Computed values

Calculations on an isolated sheet of BiSbSeTe2 (bilayer, one layer rotated by 180°, Te directly above Sb) with HSE03 (remark: doubtful) yield an electron affinity of 4.4 eV.
With LDA, we obtain for an isolated sheet of WSSe (two monolayers in the same orientation, selenium above sulfur) (remark: doubtful) an electron affinity of 4.8 eV.